First-principles data

According to scalar-relativistic CCSD(T), an isolated neutral Mn–Rh atom pair (lowest-energy state found, with respect to the isolated atoms) (remark: not checked against measurements; less sure, as one determinant describes the pair poorly) has an energy relative to the separated atoms at R = 1.5 Å of 7.547 eV.
According to scalar-relativistic LDA, an isolated pair of neutral F and Se atoms (lowest electronic state found, relative to the separate atoms) (remark: not checked against measurements) has an energy relative to the separated atoms at R = 1 Å of 36.82 eV, an energy relative to the separated atoms at R = 1.1 Å of 18.39 eV, an energy relative to the separated atoms at R = 1.2 Å of 7.746 eV, an energy relative to the separated atoms at R = 1.3 Å of 1.646 eV, an energy relative to the separated atoms at R = 1.4 Å of -1.782 eV and an energy relative to the separated atoms at R = 1.5 Å of -3.624 eV.
At the scalar-relativistic ωB97M-V level, a neutral Ta atom interacting with a second neutral Ta atom in vacuum (lowest-energy state found, with respect to the isolated atoms) (remark: not checked against measurements) shows an energy relative to the separated atoms at R = 0.4 Å of 10116.8 eV, an energy relative to the separated atoms at R = 0.45 Å of 7051.3 eV, an energy relative to the separated atoms at R = 0.5 Å of 4959.2 eV, an energy relative to the separated atoms at R = 0.6 Å of 2517.8 eV, an energy relative to the separated atoms at R = 0.7 Å of 1344.6 eV and an energy relative to the separated atoms at R = 0.8 Å of 755.0 eV.
At the scalar-relativistic MP2 level, an isolated pair of neutral S and Lu atoms (lowest electronic state found, relative to the separate atoms) (remark: not checked against measurements) shows an energy relative to the separated atoms at R = 2 Å of -4.595 eV.
According to scalar-relativistic r²SCAN, an isolated neutral Ca–Sc atom pair (lowest-energy state found, with respect to the isolated atoms) (remark: not checked against measurements) has an energy relative to the separated atoms at R = 1.8 Å of 3.665 eV, an energy relative to the separated atoms at R = 2 Å of 1.684 eV, an energy relative to the separated atoms at R = 2.2 Å of 0.686 eV, an energy relative to the separated atoms at R = 2.4 Å of 0.188 eV, an energy relative to the separated atoms at R = 2.6 Å of -0.310 eV and an energy relative to the separated atoms at R = 2.8 Å of -0.574 eV.
According to scalar-relativistic PBE0, an isolated neutral He–F atom pair (lowest-energy state found, with respect to the isolated atoms) (remark: not checked against measurements) has an energy relative to the separated atoms at R = 0.05 Å of 3830.6 eV, an energy relative to the separated atoms at R = 0.07 Å of 2469.5 eV, an energy relative to the separated atoms at R = 0.1 Å of 1502.0 eV, an energy relative to the separated atoms at R = 0.125 Å of 1073.7 eV, an energy relative to the separated atoms at R = 0.15 Å of 798.8 eV and an energy relative to the separated atoms at R = 0.2 Å of 473.3 eV.
According to scalar-relativistic CCSD(T), an isolated neutral Kr–Ru atom pair (lowest-energy state found, with respect to the isolated atoms) (remark: not checked against measurements) has an energy relative to the separated atoms at R = 1 Å of 190.2 eV, an energy relative to the separated atoms at R = 1.1 Å of 121.1 eV, an energy relative to the separated atoms at R = 1.2 Å of 77.66 eV, an energy relative to the separated atoms at R = 1.3 Å of 50.56 eV, an energy relative to the separated atoms at R = 1.4 Å of 33.28 eV and an energy relative to the separated atoms at R = 1.5 Å of 22.07 eV.
At the scalar-relativistic Hartree-Fock level, an isolated pair of neutral O and Se atoms (lowest electronic state found, relative to the separate atoms) (remark: not checked against measurements) shows an energy relative to the separated atoms at R = 0.15 Å of 9135.2 eV, an energy relative to the separated atoms at R = 0.2 Å of 5244.1 eV, an energy relative to the separated atoms at R = 0.25 Å of 3363.9 eV, an energy relative to the separated atoms at R = 0.3 Å of 2253.8 eV, an energy relative to the separated atoms at R = 0.35 Å of 1530.5 eV and an energy relative to the separated atoms at R = 0.4 Å of 1069.0 eV.
According to scalar-relativistic CCSD(T), an isolated pair of neutral Cl and Ir atoms (lowest electronic state found, relative to the separate atoms) (remark: not checked against measurements) has an energy relative to the separated atoms at R = 0.4 Å of 3534.1 eV, an energy relative to the separated atoms at R = 0.45 Å of 2492.0 eV, an energy relative to the separated atoms at R = 0.5 Å of 1794.3 eV, an energy relative to the separated atoms at R = 0.6 Å of 994.1 eV, an energy relative to the separated atoms at R = 0.7 Å of 587.0 eV and an energy relative to the separated atoms at R = 0.8 Å of 354.7 eV.
According to scalar-relativistic MP2, an isolated neutral Li–Bi atom pair (lowest-energy state found, with respect to the isolated atoms) (remark: not checked against measurements) has an energy relative to the separated atoms at R = 0.125 Å of 10160.4 eV, an energy relative to the separated atoms at R = 0.15 Å of 7206.2 eV, an energy relative to the separated atoms at R = 0.2 Å of 4021.0 eV, an energy relative to the separated atoms at R = 0.25 Å of 2503.7 eV, an energy relative to the separated atoms at R = 0.3 Å of 1666.1 eV and an energy relative to the separated atoms at R = 0.35 Å of 1148.5 eV.
At the scalar-relativistic PBE0 level, an isolated neutral Se–Tl atom pair (lowest-energy state found, with respect to the isolated atoms) (remark: not checked against measurements; lacks spin-orbit coupling, which matters here) shows an energy relative to the separated atoms at R = 1.1 Å of 146.2 eV, an energy relative to the separated atoms at R = 1.2 Å of 93.03 eV, an energy relative to the separated atoms at R = 1.3 Å of 59.62 eV, an energy relative to the separated atoms at R = 1.4 Å of 38.11 eV, an energy relative to the separated atoms at R = 1.5 Å of 23.99 eV and an energy relative to the separated atoms at R = 1.6 Å of 14.61 eV.
At the scalar-relativistic LDA level, an isolated neutral Br–Zr atom pair (lowest-energy state found, with respect to the isolated atoms) (remark: not checked against measurements) shows an energy relative to the separated atoms at R = 2.2 Å of -4.702 eV.
According to scalar-relativistic MP2, an isolated neutral Cu–Rb atom pair (lowest-energy state found, with respect to the isolated atoms) (remark: not checked against measurements) has an energy relative to the separated atoms at R = 0.35 Å of 4719.0 eV, an energy relative to the separated atoms at R = 0.4 Å of 3282.2 eV, an energy relative to the separated atoms at R = 0.45 Å of 2359.1 eV, an energy relative to the separated atoms at R = 0.5 Å of 1719.2 eV, an energy relative to the separated atoms at R = 0.6 Å of 970.8 eV and an energy relative to the separated atoms at R = 0.7 Å of 548.9 eV.
At the scalar-relativistic ωB97M-V level, an isolated neutral Co–Zr atom pair (lowest-energy state found, with respect to the isolated atoms) (remark: not checked against measurements) shows an energy relative to the separated atoms at R = 1.2 Å of 32.67 eV, an energy relative to the separated atoms at R = 1.3 Å of 17.99 eV, an energy relative to the separated atoms at R = 1.4 Å of 9.234 eV, an energy relative to the separated atoms at R = 1.5 Å of 4.210 eV, an energy relative to the separated atoms at R = 1.6 Å of 1.470 eV and an energy relative to the separated atoms at R = 1.8 Å of -0.507 eV.
According to scalar-relativistic ωB97M-V, an isolated neutral Ne–Zn atom pair (lowest-energy state found, with respect to the isolated atoms) (remark: not checked against measurements) has an energy relative to the separated atoms at R = 1.6 Å of 3.533 eV, an energy relative to the separated atoms at R = 1.8 Å of 1.794 eV, an energy relative to the separated atoms at R = 2 Å of 0.962 eV, an energy relative to the separated atoms at R = 2.2 Å of 0.525 eV, an energy relative to the separated atoms at R = 2.4 Å of 0.284 eV and an energy relative to the separated atoms at R = 2.6 Å of 0.148 eV.
According to scalar-relativistic PBE0, an isolated neutral Tc–Pd atom pair (lowest-energy state found, with respect to the isolated atoms) (remark: not checked against measurements) has an energy relative to the separated atoms at R = 0.3 Å of 11551.5 eV, an energy relative to the separated atoms at R = 0.35 Å of 7944.9 eV, an energy relative to the separated atoms at R = 0.4 Å of 5466.8 eV, an energy relative to the separated atoms at R = 0.45 Å of 3873.4 eV, an energy relative to the separated atoms at R = 0.5 Å of 2839.3 eV and an energy relative to the separated atoms at R = 0.6 Å of 1622.3 eV.
At the scalar-relativistic Hartree-Fock level, an isolated neutral Y–Pb atom pair (lowest-energy state found, with respect to the isolated atoms) (remark: not checked against measurements; lacks spin-orbit coupling, which matters here) shows an energy relative to the separated atoms at R = 1.1 Å of 193.0 eV, an energy relative to the separated atoms at R = 1.2 Å of 130.7 eV, an energy relative to the separated atoms at R = 1.3 Å of 90.20 eV, an energy relative to the separated atoms at R = 1.4 Å of 63.03 eV, an energy relative to the separated atoms at R = 1.5 Å of 44.06 eV and an energy relative to the separated atoms at R = 1.6 Å of 30.84 eV.
At the scalar-relativistic r²SCAN level, an isolated neutral F–Ir atom pair (lowest-energy state found, with respect to the isolated atoms) (remark: not checked against measurements) shows an energy relative to the separated atoms at R = 0.2 Å of 10771.1 eV, an energy relative to the separated atoms at R = 0.25 Å of 6640.5 eV, an energy relative to the separated atoms at R = 0.3 Å of 4274.1 eV, an energy relative to the separated atoms at R = 0.35 Å of 2846.4 eV, an energy relative to the separated atoms at R = 0.4 Å of 1971.1 eV and an energy relative to the separated atoms at R = 0.45 Å of 1407.0 eV.
At the scalar-relativistic r²SCAN level, an isolated neutral Li–O atom pair (lowest-energy state found, with respect to the isolated atoms) (remark: not checked against measurements) shows an energy relative to the separated atoms at R = 0.25 Å of 396.6 eV, an energy relative to the separated atoms at R = 0.3 Å of 259.5 eV, an energy relative to the separated atoms at R = 0.35 Å of 175.7 eV, an energy relative to the separated atoms at R = 0.4 Å of 122.8 eV, an energy relative to the separated atoms at R = 0.45 Å of 88.65 eV and an energy relative to the separated atoms at R = 0.5 Å of 66.07 eV.
At the scalar-relativistic ωB97M-V level, an isolated neutral Al–Ag atom pair (lowest-energy state found, with respect to the isolated atoms) (remark: not checked against measurements) shows an energy relative to the separated atoms at R = 1.8 Å of 1.375 eV, an energy relative to the separated atoms at R = 2 Å of -0.717 eV and an energy relative to the separated atoms at R = 2.2 Å of -1.636 eV.
At the scalar-relativistic r²SCAN level, an isolated neutral V–Hf atom pair (lowest-energy state found, with respect to the isolated atoms) (remark: not checked against measurements) shows an energy relative to the separated atoms at R = 0.3 Å of 9237.7 eV, an energy relative to the separated atoms at R = 0.35 Å of 6144.7 eV, an energy relative to the separated atoms at R = 0.4 Å of 4177.6 eV, an energy relative to the separated atoms at R = 0.45 Å of 2899.3 eV, an energy relative to the separated atoms at R = 0.5 Å of 2064.3 eV and an energy relative to the separated atoms at R = 0.6 Å of 1115.8 eV.
At the scalar-relativistic PBE0 level, an isolated neutral Sr–Os atom pair (lowest-energy state found, with respect to the isolated atoms) (remark: not checked against measurements) shows an energy relative to the separated atoms at R = 0.8 Å of 607.5 eV, an energy relative to the separated atoms at R = 0.9 Å of 369.4 eV and an energy relative to the separated atoms at R = 1 Å of 226.2 eV.
According to scalar-relativistic PBE0, an isolated neutral Cu–Zr atom pair (lowest-energy state found, with respect to the isolated atoms) (remark: not checked against measurements) has an energy relative to the separated atoms at R = 1.2 Å of 44.48 eV, an energy relative to the separated atoms at R = 1.3 Å of 27.71 eV, an energy relative to the separated atoms at R = 1.4 Å of 17.17 eV, an energy relative to the separated atoms at R = 1.5 Å of 10.53 eV, an energy relative to the separated atoms at R = 1.6 Å of 6.314 eV and an energy relative to the separated atoms at R = 1.8 Å of 1.797 eV.
According to scalar-relativistic PBE0, an isolated neutral Cu–Se atom pair (lowest-energy state found, with respect to the isolated atoms) (remark: not checked against measurements) has an energy relative to the separated atoms at R = 0.25 Å of 10055.8 eV, an energy relative to the separated atoms at R = 0.3 Å of 6639.7 eV, an energy relative to the separated atoms at R = 0.35 Å of 4388.0 eV, an energy relative to the separated atoms at R = 0.4 Å of 2996.4 eV, an energy relative to the separated atoms at R = 0.45 Å of 2132.1 eV and an energy relative to the separated atoms at R = 0.5 Å of 1560.8 eV.
At the scalar-relativistic CCSD(T) level, an isolated neutral Ni–Cs atom pair (lowest-energy state found, with respect to the isolated atoms) (remark: not checked against measurements; less sure, as one determinant describes the pair poorly) shows an energy relative to the separated atoms at R = 0.5 Å of 2221.1 eV, an energy relative to the separated atoms at R = 2 Å of 1.000 eV and an energy relative to the separated atoms at R = 2.2 Å of 0.088 eV.
According to scalar-relativistic LDA, an isolated pair of neutral Cr and Pd atoms (lowest electronic state found, relative to the separate atoms) (remark: not checked against measurements) has an energy relative to the separated atoms at R = 0.6 Å of 993.2 eV, an energy relative to the separated atoms at R = 0.7 Å of 543.6 eV, an energy relative to the separated atoms at R = 0.8 Å of 310.1 eV, an energy relative to the separated atoms at R = 0.9 Å of 184.0 eV, an energy relative to the separated atoms at R = 1 Å of 111.8 eV and an energy relative to the separated atoms at R = 1.1 Å of 68.05 eV.
At the scalar-relativistic MP2 level, an isolated pair of neutral C and Ir atoms (lowest electronic state found, relative to the separate atoms) (remark: not checked against measurements) shows an energy relative to the separated atoms at R = 0.2 Å of 7283.8 eV, an energy relative to the separated atoms at R = 0.25 Å of 4467.4 eV, an energy relative to the separated atoms at R = 0.3 Å of 2919.5 eV, an energy relative to the separated atoms at R = 0.35 Å of 1966.2 eV, an energy relative to the separated atoms at R = 0.4 Å of 1359.2 eV and an energy relative to the separated atoms at R = 0.45 Å of 966.2 eV.
At the scalar-relativistic r²SCAN level, an isolated pair of neutral Ne and Tl atoms (lowest electronic state found, relative to the separate atoms) (remark: not checked against measurements; lacks spin-orbit coupling, which matters here) shows an energy relative to the separated atoms at R = 2.6 Å of 0.120 eV, an energy relative to the separated atoms at R = 2.8 Å of 0.035 eV and an energy relative to the separated atoms at R = 3 Å of -0.001 eV.
At the scalar-relativistic r²SCAN level, an isolated neutral N–Xe atom pair (lowest-energy state found, with respect to the isolated atoms) (remark: not checked against measurements) shows an energy relative to the separated atoms at R = 1.8 Å of 2.647 eV, an energy relative to the separated atoms at R = 2 Å of 2.029 eV, an energy relative to the separated atoms at R = 2.2 Å of 1.340 eV, an energy relative to the separated atoms at R = 2.4 Å of 0.725 eV, an energy relative to the separated atoms at R = 2.6 Å of 0.376 eV and an energy relative to the separated atoms at R = 2.8 Å of 0.183 eV.
At the scalar-relativistic ωB97M-V level, an isolated neutral K–Sc atom pair (lowest-energy state found, with respect to the isolated atoms) (remark: not checked against measurements) shows an energy relative to the separated atoms at R = 1.1 Å of 63.11 eV, an energy relative to the separated atoms at R = 1.2 Å of 44.21 eV, an energy relative to the separated atoms at R = 1.3 Å of 31.25 eV, an energy relative to the separated atoms at R = 1.4 Å of 22.17 eV, an energy relative to the separated atoms at R = 1.5 Å of 15.73 eV and an energy relative to the separated atoms at R = 1.6 Å of 11.17 eV.
At the scalar-relativistic r²SCAN level, an isolated neutral Te–Cs atom pair (lowest-energy state found, with respect to the isolated atoms) (remark: not checked against measurements) shows an energy relative to the separated atoms at R = 2.4 Å of 0.497 eV, an energy relative to the separated atoms at R = 2.6 Å of -1.064 eV and an energy relative to the separated atoms at R = 2.8 Å of -1.853 eV.
According to scalar-relativistic ωB97M-V, an isolated neutral Zn–Mo atom pair (lowest-energy state found, with respect to the isolated atoms) (remark: not checked against measurements) has an energy relative to the separated atoms at R = 0.3 Å of 8049.6 eV, an energy relative to the separated atoms at R = 0.35 Å of 5420.0 eV, an energy relative to the separated atoms at R = 0.4 Å of 3753.7 eV, an energy relative to the separated atoms at R = 0.45 Å of 2679.1 eV, an energy relative to the separated atoms at R = 0.5 Å of 1973.3 eV and an energy relative to the separated atoms at R = 0.6 Å of 1057.8 eV.